Computed values

## CaAl12Si4O27 (P-3)
r2SCAN+rVV10 results
bulk modulus B_0: 228 GPa

## CaRhIn2 (Pnma)
r²SCAN results
bulk modulus B_0: 73 GPa

## barium tantalum oxide Ba4Ta2O9 (P63/m)
r²SCAN results
bulk modulus B_0: 83 GPa

## hafnium sulfide Hf2S3 (C2/m)
r²SCAN results
bulk modulus B_0: 91 GPa